First-principles data

formula & case & functional & remark & result \\
\hline
ClF3 adsorbed on bare NiAl(110) & coverage 1.08 per nm², reacted: split into Cl (on Al and Ni) and 3 × F (on Al), 3 Cl-F bonds opened & rev-vdW-DF2 & - & shortest F-Al bond length between adsorbate and surface 1.66 Å \\
ClF$_3$ adsorbed on amorphous Al$_2$O$_3$ with 7.2 F per nm² & non-dissociative adsorption, θ = 0.90 nm⁻² & r2SCAN+rVV10 & partly dissociated, with a bond stretched by over 18%; one small patch, and a learned potential made the glass; the surface is metastable, as it has a lower form; a bond of the surface opens & shortest F-Al bond length between adsorbate and surface 1.78 Å; largest change in d(Cl–F) from the free to the adsorbed molecule 0.374 Å \\